DFT results

| Formula | Symmetry | Case | measured | Functional | Remark | Result |
|---|---|---|---|---|---|---|
| Na2TaNbO6 | Fm-3m | - | - | GGA-PBE | - | average electron effective mass 0.41 m_e |
| AuCuSn2 intermetallic | Imm2 | - | - | r²SCAN | doubtful: it includes the strain energy of another functional's geometry | formation energy -0.05 eV atom⁻¹ |
| Zn2SSe | R3m | neutral Zn vacancy (next to 1 S and 3 Se), 28-atom cell, from the pure elements | - | MACE-MPA-0 (machine-learned potential) | - | ΔE_f 2.87 eV |
| zinc mercury telluride (ZnHg5Te6) | P1 | - | - | GGA-PBEsol | - | theoretical energy band gap 0.35 eV |
| magnesium cadmium sulfide (MgCdS2) | R-3m | (11-20) surface plane, 15.2 Å thin film | - | LAK | doubtful: it includes the strain energy of another functional's geometry | surface energy 0.81 J/m2 |
| rocksalt LiBr | Fm-3m | S_Br, on 1 of 16 sublattice sites | - | GGA-PBE | doubtful: it includes the strain energy of another functional's geometry | substitutional energy 2.86 eV |
| Sn3GeO4 | P2_1 | isolated sheet, 1L | - | LDA | doubtful | EA 3.13 eV |
| chalcopyrite AgGaS2 | - | - | formation enthalpy -302.8 kJ/mol (298 K, EMF) | PBE+D3(BJ) | doubtful: it includes the strain energy of another functional's geometry | formation energy -0.58 eV atom⁻¹ |
| scandium aluminum nitride (ScAl2N3) | P6_3mc | neutral Sc_i, 48-atom cell, chemical potentials of the pure elements | - | r²SCAN | - | ΔE_f 6.09 eV |
| 2H-MoTe2 | P6_3/mmc | isolated sheet, thickness of 2 layers | MoTe2 (P63/mmc): ionisation energy 4.9 eV ((0001) face, photoemission) | LDA | - | ionisation energy 5.07 eV |
| zirconium titanium silicide (ZrTiSi4) | F222 | - | - | r²SCAN | - | average DOS within approximately ±0.4 eV of the Fermi level 0.336 states/eV per atom |
| anatase TiO2 | I4_1/amd | - | band gap 3.2 eV (anatase) | HSE06 | - | theoretical energy band gap 3.61 eV |